Compound; Symmetry; Functional; Result
Np2OCl8; #71; r2SCAN+rVV10; "computed direct band gap 1.11 eV; computed band gap with SOC 0.91 eV"
MgZr3Co4; #166; r2SCAN meta-GGA; "plasma energy 3.74 eV; v_F,rms 4.69 ×10⁵ m/s; resistivity–mean free path product (ρλ) 17.1 ×10⁻¹⁶ Ω m²; minimum plasma energy ħω_p 3.72 eV; largest principal value of ω_p 3.75 eV; electrical resistivity times electron mean free path (ρ·λ) for transport along the best axis 16.9 ×10⁻¹⁶ Ω m²"
Cs3Y(BO3)2; #164; r2SCAN shifted to the HSE06 gap; "photon energy at which the direct absorption coefficient reaches 1 μm⁻¹ 5.24 eV; computed absorption onset relative to the band gap 0.89 eV; photon energy at which the direct absorption coefficient reaches 10 μm⁻¹ 6.98 eV; α_dir(589 nm) 0.00 per μm; limiting efficiency of a 0.5-micrometre-thick solar cell based on the direct absorption spectrum 0.0 %"
Mn7W(PO4)12; #1; r2SCAN+U; "J_s 0.074 T; DOS spin polarization at E_F -92 %"
C9H16N3O5P; P-1; r2SCAN+rVV10; "E above hull 174 meV per atom; E_coh per atom 4.59 eV atom⁻¹; ρ_calc 1.57 g/cm^3"
Cu2WSe4; #121; r2SCAN+rVV10 shifted to the HSE06 gap; "refractive index perpendicular to the c axis at 589 nm 3.50; index of refraction along c at a wavelength of 589 nm 3.17"
CsK2AlF6; #14; r2SCAN meta-GGA; "F 2p orbital occupancy per atom 5.8; occupied F 2p band centre relative to the VBM -1.18 eV"
PbBe2(PO4)2; #14; r2SCAN shifted to the HSE06 gap with spin–orbit coupling; "n(0) 1.74; high-frequency dielectric constant 3.01; refractive index at 589 nm 1.76; long-wavelength refractive-index anisotropy 0.019; birefringence Δn at 589 nm 0.020; Abbe number 45"
Ba2LaYS4; P2/m; r2SCAN+rVV10; "mean Bader basin volume V_Bader of Ba 27.3 Å3; mean Bader basin volume V_Bader of La 22.3 Å3; mean Bader basin volume V_Bader of Y 15.9 Å3; mean Bader basin volume V_Bader of S 30.8 Å3"
Mn2Ti3W(PO4)6; R3; r2SCAN+U; local magnetic moment on W 1.45 Bohr magnetons
Cu2InBSe4; I-4; GW (G0W0@r2SCAN); "QP weight at the VBM 0.71; QP weight at the CBM 0.78"
LiCaGaF6; P-31c; GW (G0W0@r2SCAN); "computed direct band gap 11.84 eV; QP weight at the VBM 0.81; QP weight at the CBM 0.89; computed band gap with SOC 11.76 eV; computed spin-orbit-corrected direct band-gap energy 11.83 eV"
Ba6Pt2As; C2/m; r2SCAN+rVV10; bulk modulus B 14 GPa
Ac2MnSnO6; #12; r2SCAN+U; magnitude of the Mn spin magnetic moment with spin-orbit coupling 4.20 Bohr magnetons
Ca2SnBi2; #194; r2SCAN+rVV10; "CIELAB lightness L* 75; CIELAB a* (+ red, − green) 5; CIE b* 1; C* value in CIELAB color space 5"
BaMnS2; #62; r2SCAN+rVV10; "⟨q_Bader⟩(Ba) 1.49 e; ⟨q_Bader⟩(Mn) 1.15 e; ⟨q_Bader⟩(S) -1.32 e"